Computed values

DFT-PBEsol gives the (010) face of GaPN2O [Cm, monoclinic] (17.6 Å thick layer) a mean nearest-neighbour (NN) spacing of 1.645 Å, a slab thickness between the outermost nuclei of 17.91 Å and a smallest interatomic separation of 1.530 Å.
DFT-PBEsol gives a (110) film of FePt (roughly 11 Å in thickness, a {100} face of the cubic parent, outermost iron substituted with manganese) a mean nearest-neighbour (NN) spacing of 2.645 Å, a distance between the outermost atomic planes of 9.670 Å and a substituent–host nearest-neighbor distance in the film of 2.659 Å.
DFT-PBEsol predicts that the (110) face of Ir4ZnAlB4 [C2/m, monoclinic] (11.3 Å thick layer) has a mean nearest-neighbour (NN) spacing of 2.168 Å, a slab thickness between the outermost nuclei of 10.48 Å and a smallest interatomic separation of 1.935 Å.
DFT (LDA) predicts that the (101) face of L10 NiCu [P4/mmm, tetragonal] (10.0 Å thick layer) has a mean nearest-neighbour (NN) spacing of 2.416 Å, a slab thickness between the outermost nuclei of 8.044 Å and a smallest interatomic separation of 2.380 Å.
DFT-PBEsol gives a (110) film of CoHf (about 9 Å thick, with Al for the outermost Hf) a mean nearest-neighbour (NN) spacing of 2.516 Å, a distance between the outermost atomic planes of 6.147 Å and a substituent–host nearest-neighbor distance in the film of 2.568 Å.
DFT-PBE gives the (010) surface of PbSiGe2 [Cm] (6.3 Å film) a mean nearest-neighbour (NN) spacing of 2.544 Å, a slab thickness between the outermost nuclei of 5.052 Å and a smallest interatomic separation of 2.333 Å.
DFT-PBEsol gives the (10-10) face of Ru2B3 [P63/mmc, hexagonal] (5.0 Å thick layer) a mean nearest-neighbour (NN) spacing of 1.970 Å, a slab thickness between the outermost nuclei of 3.131 Å and a smallest interatomic separation of 1.750 Å.
DFT (LDA) predicts that the (110) face of zinc-blende AlN (4.6 Å thick layer) has a mean nearest-neighbour (NN) spacing of 1.807 Å, a slab thickness between the outermost nuclei of 3.055 Å and a smallest interatomic separation of 1.775 Å.
DFT-PBEsol gives a (111) film of Zr3Cd (thickness ≈ 8 Å, Mg substituted for the outermost Cd) a mean nearest-neighbour (NN) spacing of 3.031 Å, a distance between the outermost atomic planes of 5.350 Å and a substituent–host nearest-neighbor distance in the film of 3.109 Å.
DFT-PBE gives the (11-20) face of GaAl4Sb5 [R3m, rhombohedral] (4.4 Å thick layer) a mean nearest-neighbour (NN) spacing of 2.644 Å, a slab thickness between the outermost nuclei of 2.789 Å and a smallest interatomic separation of 2.642 Å.
DFT-PBE predicts that the (111) surface of L12 Pt3Ni [Pm-3m] (4.5 Å film) (remark: not the ground state) has a mean nearest-neighbour (NN) spacing of 2.664 Å, a slab thickness between the outermost nuclei of 2.266 Å and a smallest interatomic separation of 2.664 Å.
DFT-PBEsol predicts that the (010) surface of GaAlN2 [Pmc21] (5.4 Å film) has a mean nearest-neighbour (NN) spacing of 1.832 Å, a slab thickness between the outermost nuclei of 3.498 Å and a smallest interatomic separation of 1.815 Å.
DFT-PBEsol predicts that the (11-20) face of FePtNi [P3m1, trigonal] (6.6 Å thick layer) has a mean nearest-neighbour (NN) spacing of 2.429 Å, a slab thickness between the outermost nuclei of 5.288 Å and a smallest interatomic separation of 2.345 Å.
DFT-PBEsol gives a sheet of Ge2CrWTe6 a mean nearest-neighbour (NN) spacing of 2.601 Å, a distance between the outermost atomic planes of 3.432 Å, a unit-cell edge length a of 6.802 Å, a mean bond length at the Cr site for 6-fold coordination of 2.724 Å and a mean bond length at the W site for 6-fold coordination of 2.752 Å.
DFT-PBEsol predicts that the (110) surface of Mo6C5 [C2/m] (4.4 Å film) has a mean nearest-neighbour (NN) spacing of 2.015 Å, a slab thickness between the outermost nuclei of 3.161 Å and a smallest interatomic separation of 1.956 Å.
DFT-PBEsol predicts that the (110) face of tetragonal WSi2 [I4/mmm, tetragonal] (6.8 Å thick layer) has a mean nearest-neighbour (NN) spacing of 2.530 Å, a slab thickness between the outermost nuclei of 4.625 Å and a smallest interatomic separation of 2.500 Å.